Relaxed structures from a DFT study of the aqueous equilibrium [Ce(C3H3O4)(OH)(H2O)6]²⁺ + C3H2O4²⁻ ⇌ [Ce(C3H2O4)2(H2O)4] + 3 H2O; ligand, in any protonation state: malonate

They can include metastable forms and fragments. Learned potentials proposed many of the starting structures.

A dissolved species (6 C, 1 Ce, 12 H and 12 O atoms, singlet), relaxed in B3LYP-D4 in a continuum of water:
31
pbc="F F F"
Ce -0.14 -0.737 0.101
O -2.141 0.297 0.332
C -2.586 1.483 0.612
O -3.788 1.724 0.751
C -1.56 2.602 0.724
C -0.303 2.28 1.521
O 0.234 1.116 1.337
O 0.182 3.123 2.282
H -1.222 2.815 -0.307
H -2.033 3.506 1.121
O 0.087 0.703 -1.619
C 0.983 1.506 -2.101
O 0.776 2.216 -3.089
C 2.318 1.577 -1.371
C 2.894 0.25 -0.897
O 2.081 -0.573 -0.311
O 4.094 0.003 -1.046
H 2.136 2.177 -0.46
H 3.052 2.106 -1.987
O -1.842 -2.433 1.046
O -1.222 -1.797 -1.931
O 0.623 -1.456 2.415
O 0.823 -3.119 -0.157
H -2.75 -2.191 0.805
H -1.752 -3.371 0.812
H -1.717 -1.165 -2.478
H -1.851 -2.505 -1.715
H 1.31 -0.877 2.784
H 0.995 -2.353 2.442
H 0.527 -3.809 0.458
H 1.79 -3.098 -0.076

A dissolved species (6 C, 1 Ce, 14 H and 13 O atoms, singlet), relaxed in B3LYP-D4 in a continuum of water:
34
pbc="F F F"
Ce 0.131 0.621 0.134
O 1.471 0.088 1.846
C 2.684 -0.331 2.05
O 3.172 -0.419 3.178
C 3.48 -0.754 0.824
C 3.396 0.185 -0.37
O 2.22 0.642 -0.679
O 4.404 0.465 -1.021
H 4.528 -0.922 1.096
H 3.049 -1.716 0.493
O -3.22 -0.78 -0.305
C -2.654 -1.552 -1.142
O -2.508 -1.281 -2.362
C -2.042 -2.846 -0.615
C -0.534 -2.738 -0.394
O -0.037 -1.545 -0.254
O 0.161 -3.752 -0.328
H -2.221 -3.673 -1.315
H -2.482 -3.115 0.358
O -2.116 1.662 -0.373
O -0.224 2.395 1.903
O -0.289 0.333 -2.329
O -1.575 -0.292 1.763
O 0.503 2.87 -1.014
H -2.129 2.117 -1.23
H -2.713 0.872 -0.473
H -0.656 3.207 1.593
H 0.594 2.682 2.342
H -1.106 -0.206 -2.474
H -0.447 1.185 -2.766
H -1.932 0.408 2.332
H -2.323 -0.579 1.175
H 1.431 3.155 -0.979
H -0.015 3.614 -0.665

A dissolved species (6 C, 1 Ce, 10 H and 11 O atoms, singlet), relaxed in B3LYP-D4 in a continuum of water:
28
pbc="F F F"
Ce 0.187 -0.292 0.196
O 0.454 -0.936 -1.942
C -0.267 -1.405 -2.915
O 0.166 -1.522 -4.062
C -1.684 -1.851 -2.574
C -2.483 -0.915 -1.679
O -1.884 -0.458 -0.618
O -3.654 -0.642 -1.943
H -1.582 -2.802 -2.019
H -2.241 -2.051 -3.496
O -0.375 1.085 1.886
C -0.375 2.353 2.167
O -0.993 2.815 3.129
C 0.462 3.265 1.282
C 0.384 3.014 -0.218
O 0.413 1.778 -0.617
O 0.331 3.961 -1.004
H 0.221 4.312 1.495
H 1.516 3.096 1.572
O -0.773 -1.766 1.992
O 2.528 0.228 0.881
O 1.398 -2.504 0.226
H 2.949 -0.415 1.475
H -0.793 -1.404 2.892
H 2.03 -2.62 -0.503
H 1.883 -2.736 1.035
H -0.486 -2.69 2.075
H 2.668 1.099 1.287

A dissolved species (6 C, 1 Ce, 16 H and 14 O atoms, singlet), relaxed in B3LYP-D4 in a continuum of water:
37
pbc="F F F"
Ce -1.079 0.298 1.033
O 0.376 -2.409 -2.02
C 1.395 -2.647 -1.205
O 2.518 -2.21 -1.39
C 1.017 -3.472 0.011
C 0.772 -2.508 1.173
O -0.346 -1.868 1.151
O 1.64 -2.343 2.042
H 1.85 -4.139 0.261
H 0.102 -4.044 -0.191
O -0.925 0.999 -2.913
C 0.313 0.742 -3.024
O 0.771 -0.31 -3.546
C 1.29 1.762 -2.439
C 1.091 1.877 -0.935
O 0.695 0.798 -0.343
O 1.285 2.948 -0.337
H 1.136 2.75 -2.895
H 2.33 1.45 -2.623
O -1.373 0.31 3.559
O -1.814 -0.865 -1.105
O -0.487 2.652 1.741
O -2.04 1.995 -0.637
O 1.091 0.28 2.514
O -3.116 0.033 1.44
H 1.414 -0.655 2.5
H -1.199 -1.611 -1.247
H -1.827 2.915 -0.419
H -2.091 0.839 3.942
H -3.458 -0.43 2.223
H 0.241 2.921 1.123
H -0.104 2.679 2.632
H 0.595 -1.688 -2.694
H -1.641 -0.281 -1.881
H -0.55 0.614 3.977
H 1.771 0.796 2.053
H -1.644 1.824 -1.532

A dissolved species (6 C, 1 Ce, 12 H and 12 O atoms, singlet), relaxed in B3LYP-D4 in a continuum of water:
31
pbc="F F F"
Ce 0.422 0.33 -0.196
O 0.878 -1.818 -0.731
C 0.789 -3.002 -0.212
O 0.96 -4.031 -0.871
C 0.496 -3.082 1.28
C -0.609 -2.163 1.784
O -0.592 -0.936 1.366
O -1.455 -2.582 2.579
H 1.421 -2.767 1.796
H 0.281 -4.117 1.565
O -1.46 0.016 -1.401
C -2.713 0.346 -1.349
O -3.496 0.124 -2.277
C -3.205 0.995 -0.064
C -2.333 2.117 0.484
O -1.052 1.928 0.475
O -2.85 3.142 0.94
H -4.234 1.349 -0.19
H -3.202 0.202 0.706
O 1.561 2.64 -0.43
O 1.442 0.9 2.043
O 2.962 0.031 -0.325
O 1.051 0.675 -2.635
H 2.005 2.785 -1.281
H 0.899 3.347 -0.358
H 1.908 1.752 2.052
H 0.792 0.949 2.763
H 3.499 0.832 -0.438
H 3.249 -0.579 -1.023
H 0.59 0.063 -3.232
H 1.997 0.554 -2.819

A dissolved species (6 C, 1 Ce, 14 H and 13 O atoms, singlet), relaxed in B3LYP-D4 in a continuum of water:
34
pbc="F F F"
Ce -0.01 -0.171 0.607
O -1.613 -0.439 -0.966
C -1.796 -1.05 -2.092
O -2.865 -0.998 -2.71
C -0.617 -1.824 -2.662
C 0.159 -2.676 -1.666
O 0.44 -2.153 -0.521
O 0.522 -3.817 -1.986
H 0.094 -1.067 -3.04
H -0.946 -2.438 -3.507
O -0.536 2.018 0.323
C -0.366 2.977 -0.529
O -1.131 3.944 -0.601
C 0.859 2.914 -1.431
C 1.27 1.552 -1.97
O 1.181 0.537 -1.173
O 1.714 1.455 -3.119
H 0.742 3.621 -2.26
H 1.709 3.268 -0.817
O -2.331 0.381 1.744
O 0.001 0.163 3.175
O 1.967 1.247 1.572
O 1.922 -1.5 1.627
O -1.195 -2.182 1.706
H -3.018 -0.264 1.512
H -2.629 1.222 1.361
H 0.652 0.858 3.367
H -0.868 0.531 3.406
H 2.002 2.143 1.201
H 2.827 0.849 1.365
H 1.956 -1.528 2.597
H 1.84 -2.421 1.333
H -1.217 -2.155 2.677
H -0.721 -2.998 1.478

A dissolved species (6 C, 1 Ce, 10 H and 11 O atoms, singlet), relaxed in B3LYP-D4 in a continuum of water:
28
pbc="F F F"
Ce -0.177 0.216 0.068
O 1.712 0.248 -1.152
C 2.07 0.411 -2.39
O 3.221 0.202 -2.779
C 1.006 0.916 -3.354
C -0.35 0.227 -3.264
O -0.844 0.049 -2.076
O -0.948 -0.109 -4.288
H 0.832 1.977 -3.096
H 1.381 0.869 -4.382
O -0.306 -2.003 0.209
C -0.634 -2.918 1.075
O -0.849 -4.085 0.749
C -0.7 -2.499 2.537
C -1.41 -1.186 2.839
O -1.174 -0.185 2.045
O -2.144 -1.089 3.824
H -1.14 -3.304 3.135
H 0.347 -2.363 2.866
O 1.693 0.007 1.735
O 0.458 2.618 0.286
O -2.356 1.42 -0.056
H 2.537 0.425 1.502
H 1.497 0.28 2.645
H 1.403 2.802 0.416
H -0.01 3.138 0.961
H -2.641 1.898 0.74
H -2.474 2.037 -0.797

A dissolved species (6 C, 1 Ce, 14 H and 13 O atoms, singlet), relaxed in B3LYP-D4 in a continuum of water:
34
pbc="F F F"
Ce 1.182 0.771 -0.013
O -0.458 -0.89 -0.031
C -0.558 -2.134 -0.308
O 0.288 -2.994 -0.004
C -1.814 -2.555 -1.072
C -2.782 -1.412 -1.233
O -3.745 -1.216 -0.518
O -2.473 -0.601 -2.257
H -1.492 -2.927 -2.057
H -2.302 -3.376 -0.53
O -2.75 2.724 0.9
C -1.715 2.072 1.095
O -0.759 2.001 0.233
C -1.556 1.28 2.389
C -0.166 1.292 3.01
O 0.835 1.064 2.223
O -0.03 1.486 4.225
H -2.299 1.611 3.123
H -1.775 0.228 2.131
O 2.179 -1.386 1.107
O 3.607 0.991 0.77
O 0.13 0.701 -2.361
O 2.513 -0.591 -1.711
O 1.916 2.589 -0.809
H -3.117 0.133 -2.301
H 2.034 -1.328 2.064
H 1.566 -2.1 0.79
H 4.026 0.127 0.915
H 4.196 1.475 0.17
H -0.036 1.581 -2.734
H -0.737 0.25 -2.348
H 2.816 -1.467 -1.422
H 1.964 -0.741 -2.498
H 1.312 3.339 -0.939

A dissolved species with 12 outer waters (6 C, 1 Ce, 36 H and 24 O atoms, singlet), relaxed in B3LYP-D4 in a continuum of water:
67
pbc="F F F"
Ce 0.767 0.675 -0.215
O -1.374 1.636 -0.196
C -1.853 2.716 0.317
O -2.992 2.775 0.817
C -0.967 3.945 0.297
C 0.365 3.77 1.02
O 0.899 2.593 1.003
O 0.896 4.738 1.574
H -0.713 4.154 -0.757
H -1.496 4.812 0.707
O 1.022 2.22 -1.874
C 1.898 3.04 -2.348
O 1.602 3.998 -3.069
C 3.361 2.808 -1.97
C 3.698 1.375 -1.618
O 3.023 0.846 -0.648
O 4.581 0.751 -2.224
H 3.546 3.424 -1.073
H 4.007 3.174 -2.776
O -0.776 -0.831 0.897
O -0.006 -0.332 -2.289
O 1.898 0.13 1.988
O 1.627 -1.722 -0.398
H -1.538 -0.452 1.417
H -0.397 -1.592 1.398
H -0.71 0.111 -2.838
H -0.254 -1.282 -2.207
H 2.779 -0.306 1.858
H 1.381 -0.458 2.558
H 0.964 -2.298 -0.833
H 2.459 -1.802 -0.939
O -2.026 0.8 -3.643
H -2.68 0.548 -2.945
H -2.283 0.298 -4.431
O -2.739 0.28 2.354
H -2.079 0.614 3.01
H -3.004 1.072 1.847
O -0.638 0.961 3.99
H -0.325 0.035 4.136
H 0.001 1.345 3.369
O -0.512 -3.014 -1.728
H -1.485 -2.896 -1.521
H -0.469 -3.523 -2.553
O 4.334 -0.75 1.22
H 4.367 -1.689 0.982
H 4.045 -0.296 0.398
O -5.292 1.547 -0.142
H -5.749 1.098 0.586
H -4.522 1.994 0.278
O 0.664 -2.9 2.009
H 1.332 -2.549 1.387
H 0.3 -3.693 1.544
O -3.075 -2.623 -1.111
H -3.221 -2.858 -0.182
H -3.207 -1.639 -1.155
O -0.226 -4.901 0.373
H -0.321 -4.304 -0.402
H -1.119 -5.244 0.533
O -3.329 0.053 -1.37
H -2.614 0.515 -0.874
H -4.153 0.469 -1.023
O 3.859 -1.934 -1.915
H 4.559 -2.441 -1.477
H 4.22 -1.02 -2.002
O 0.094 -1.676 4.428
H -0.658 -2.116 4.854
H 0.254 -2.184 3.6

A dissolved species with 12 outer waters (6 C, 1 Ce, 36 H and 24 O atoms, singlet), relaxed in B3LYP-D4 in a continuum of water:
67
pbc="F F F"
Ce 0.098 0.451 0.296
O -1.918 1.15 -0.49
C -2.659 2.198 -0.482
O -3.715 2.264 -1.138
C -2.197 3.405 0.312
C -1.43 3.136 1.597
O -0.552 2.183 1.583
O -1.626 3.839 2.593
H -1.505 3.949 -0.356
H -3.047 4.067 0.514
O 0.676 2.241 -1.088
C 1.371 3.311 -0.919
O 1.186 4.355 -1.561
C 2.463 3.29 0.149
C 3.1 1.932 0.36
O 2.31 0.964 0.701
O 4.32 1.774 0.217
H 1.968 3.579 1.092
H 3.223 4.042 -0.088
O -1.588 -1.376 0.494
O 0.168 -0.461 -1.976
O 0.373 -0.268 2.666
O 1.405 -1.837 0.333
H -1.911 -1.622 -0.408
H -1.387 -2.213 0.988
H -0.594 -1.065 -2.157
H 1.004 -0.932 -2.199
H 1.177 -0.787 2.842
H -0.378 -0.727 3.142
H 0.831 -2.599 0.502
H 2.048 -1.788 1.093
O 3.118 -1.216 2.276
H 3.984 -1.624 2.025
H 3.105 -0.349 1.818
O -3.442 -0.121 2.183
H -2.858 -0.461 1.469
H -3.262 0.83 2.215
O -1.17 -3.565 2
H -1.783 -4.31 1.775
H -0.287 -3.956 2.078
O 5.073 -0.674 -0.915
H 4.808 0.174 -0.491
H 4.261 -0.994 -1.366
O -2.968 -5.499 1.345
H -3.176 -6.11 2.07
H -2.683 -6.074 0.617
O -3.334 0.482 -3.163
H -3.625 1.082 -2.429
H -4.041 0.499 -3.826
O 5.478 -2.21 1.301
H 5.375 -1.712 0.447
H 5.427 -3.146 1.057
O -1.674 -1.522 3.848
H -2.393 -1.019 3.403
H -1.588 -2.341 3.312
O 2.663 -1.66 -2.046
H 2.798 -2.49 -2.527
H 2.301 -1.916 -1.162
O -0.967 2.036 -3.573
H -0.462 1.955 -2.741
H -1.752 1.461 -3.458
O -2.204 -1.748 -2.132
H -2.723 -1.013 -2.551
H -2.448 -2.564 -2.592
O -1.152 4.774 -3.044
H -0.34 4.7 -2.496
H -1.276 3.845 -3.337

A dissolved species with 12 outer waters (6 C, 1 Ce, 38 H and 25 O atoms, singlet), relaxed in B3LYP-D4 in a continuum of water:
70
pbc="F F F"
Ce 0.675 -0.255 -0.885
O -1.139 -0.142 -2.27
C -1.616 -0.642 -3.352
O -2.68 -0.245 -3.855
C -0.826 -1.744 -4.05
C -0.01 -2.63 -3.129
O 0.772 -2.042 -2.295
O -0.087 -3.869 -3.2
H -0.112 -1.228 -4.716
H -1.5 -2.343 -4.672
O 0.352 2.03 -0.934
C 0.263 2.874 -1.911
O -0.71 3.631 -2.044
C 1.431 2.939 -2.871
C 1.918 1.612 -3.449
O 1.633 0.525 -2.824
O 2.589 1.63 -4.49
H 1.216 3.633 -3.692
H 2.285 3.351 -2.303
O -1.443 0.445 0.527
O 1.062 -0.193 1.647
O 2.914 0.827 -0.361
O 2.33 -2.126 -0.03
O -0.676 -2.181 0.122
H -2.176 -0.168 0.299
H -1.773 1.328 0.224
H 1.598 0.593 1.938
H 0.171 -0.035 1.994
H 2.989 1.245 0.521
H 3.686 0.221 -0.476
H 2.347 -2.057 0.939
H 1.93 -3.005 -0.227
H -0.875 -2.184 1.099
H -0.243 -3.044 -0.072
O 0.165 0.676 4.727
H 0.584 -0.198 4.572
H 0.77 1.31 4.309
O -2.716 2.718 -0.354
H -2.05 3.101 -0.972
H -3.295 2.131 -0.9
O 0.35 3.485 1.486
H -0.539 3.427 1.909
H 0.255 2.978 0.654
O -2.18 0.493 3.241
H -1.343 0.607 3.751
H -1.913 0.512 2.296
O 1.175 -1.824 3.893
H 1.45 -1.42 3.043
H 1.914 -2.375 4.19
O -1.348 -2.275 2.745
H -0.501 -2.272 3.24
H -1.769 -1.425 2.99
O 2.47 2 2.148
H 2.924 2.196 2.981
H 1.722 2.65 2.054
O -2.299 3.292 2.364
H -2.57 3.106 1.438
H -2.371 2.425 2.813
O 4.741 -1.131 -0.903
H 4 -1.71 -0.615
H 5.463 -1.312 -0.283
O -4.194 0.829 -1.742
H -4.008 0.06 -1.166
H -3.695 0.602 -2.56
O -3.342 -1.476 -0.256
H -2.499 -1.977 -0.306
H -3.828 -1.869 0.485
O 0.829 -4.383 -0.616
H 0.781 -5.293 -0.288
H 0.574 -4.403 -1.569

A dissolved species with 12 outer waters (6 C, 1 Ce, 38 H and 25 O atoms, singlet), relaxed in B3LYP-D4 in a continuum of water:
70
pbc="F F F"
Ce 0.345 0.023 -0.008
O -1.57 -0.399 -1.181
C -1.974 -1.058 -2.206
O -3.174 -1.127 -2.523
C -0.925 -1.746 -3.064
C 0.154 -2.486 -2.29
O 0.676 -1.924 -1.272
O 0.517 -3.616 -2.691
H -0.408 -0.946 -3.622
H -1.405 -2.415 -3.785
O -0.452 2.184 -0.251
C -0.783 2.864 -1.297
O -1.901 3.39 -1.422
C 0.27 3.041 -2.371
C 0.939 1.766 -2.87
O 0.931 0.728 -2.12
O 1.493 1.778 -3.984
H -0.143 3.592 -3.224
H 1.077 3.655 -1.935
O -1.785 0.423 1.515
O 0.668 0.724 2.425
O 2.321 1.676 0.13
O 2.528 -1.046 0.665
O -0.26 -1.95 1.359
H -2.363 -0.373 1.532
H -2.36 1.133 1.141
H 1.006 1.655 2.444
H -0.279 0.76 2.663
H 2.208 2.305 0.884
H 3.179 1.249 0.27
H 2.872 -0.705 1.521
H 2.405 -2.017 0.816
H -0.708 -1.934 2.24
H 0.435 -2.65 1.385
O 1.594 3.999 -5.615
H 2.188 4.629 -5.181
H 1.554 3.23 -4.997
O -1.759 -2.021 3.641
H -1.667 -1.243 4.212
H -2.577 -1.859 3.131
O -0.55 -4.895 -4.892
H -0.174 -4.429 -4.108
H -0.033 -5.711 -4.962
O 1.78 3.208 2.297
H 2.289 3.165 3.14
H 0.917 3.655 2.436
O -4.796 -0.175 -0.459
H -4.425 0.702 -0.212
H -4.249 -0.466 -1.227
O 2.007 -5.143 -1.014
H 2.91 -5.19 -1.364
H 1.51 -4.571 -1.655
O 1.881 -3.629 1.203
H 1.957 -4.238 0.418
H 2.285 -4.087 1.954
O 3.11 -0.099 3.28
H 3.256 -0.839 3.89
H 2.136 0.021 3.236
O -3.56 2.199 0.383
H -4.01 2.853 0.939
H -3.011 2.716 -0.26
O 3.47 2.502 4.333
H 3.177 2.507 5.257
H 3.424 1.559 4.057
O -0.899 3.833 2.041
H -0.864 3.196 1.296
H -1.444 3.393 2.711
O -3.606 -1.699 1.462
H -4.126 -1.184 0.787
H -3.231 -2.442 0.965
